Simulation summary

Q: What does r²SCAN give for Sc at the Σ11 (113)[1-10] symmetric tilt grain boundary of fcc Cu (one segregated atom for every 0.85 nm² of boundary) (remark: this method missed its lab check)?
A: The segregation energy at the most stable site, relative to a substitutional site in bulk Cu (negative = favorable segregation) is -0.36 eV.

Task: estimate the r²SCAN result for P at the coincidence interface of Cu(111) with N-terminated WC-type TaN(0001) (substituting for Cu 0.8 Å from the interface plane, one solute atom per 0.66 nm², matched at 4:3 surface cells, rotated by 30°, TaN strained by -0.6% and -0.6%) (remark: not checked against measurements; an idealized interface, with no sites tried inside the TaN).
Answer: segregation energy relative to a substitutional site in bulk Cu (negative = favorable segregation) 0.56 eV